Simulation summary

Sc₄WRu₅ (P4/mmm, No. 123), (110)-oriented surface, 8.9 Å thick layer / optB88-vdW / density of states within about 0.2 eV of the Fermi level 0.807 states/eV per atom